DFT results

Compound  System  Method  Remark  Stable charge with the Fermi level at the VBM of Al0.25Ga0.75N [e]  Stable charge with the Fermi level at the CBM of Al0.25Ga0.75N [e]
an N vacancy near the interface of SiO2 on the polar faces of Al0.25Ga0.75N  3.2 Å into the Al0.25Ga0.75N from interface 2, the N face, (000-1), of Al0.25Ga0.75N against SiO2, at a site bonded to 2 Al + 2 Ga  HSE06 hybrid DFT  one site in one model; shallow levels aren't counted; includes a wider rearrangement of the stack  3  -1